Formula  Symmetry  System  Method  Remark  Ge 2p core-level shift relative to the perfect crystal [eV]  Initial-state component of the germanium 2p XPS chemical shift, referenced to the defect-free host [eV]  ΔE<sub>B</sub>(Ge 2p) due to final-state effects (vs. the pristine host) [eV]
diamond-cubic Ge  Fd-3m, No. 227  Bi substitutional, at the measured lattice, charge +1, atom: Ge with 3 Ge at 2.44 Å and 1 Bi at 2.68 Å, 2.7 Å from the defect  r2SCAN ΔSCF  such values missed their lab check; one k-point can split like atoms by about 0.3 eV  0.35  0.40  -0.05